First-principles data

With rev-vdW-DF2//r²SCAN+rVV10, we obtain for F-adsorbed GaN(10$\bar{1}$0) (θ = 6.1 F/nm², initially adsorbate-free surface) (surface unit cell of 0.99 nm²) (remark: a rebuilt layer, which a real surface needn't reach) a shift of the vacuum level from the unmodified surface, relative to the potential deep in the slab of 1.10 eV.